| compound | symmetry | system | functional | result |
|---|---|---|---|---|
| chalcopyrite BeSnAs2 | - | temperature: 300 | r2SCAN | lattice thermal conductivity along [001] at room temperature obtained by solving the BTE with r2SCAN force constants 23.96 W m⁻¹ K⁻¹ |
| NaLi5Zn3S6 | P31m | - | r2SCAN | static dielectric constant 10.1 |